Simulation summary

According to LDA, a bilayer of boron phosphide on MoSSe (S-Mo-Se from the bottom) midway between AbA Bc and AbA Ca stacking (sites lettered from the bottom, anions in capitals, strained to a common lattice) (remark: not checked against measurements) has an E_rel vs. AbA Bc stacking of 34.10 meV per unit cell, a vdW gap d_vdW (atomic plane to atomic plane) of 3.472 Å and a ΔV (top vacuum − bottom vacuum) of 866.8 mV.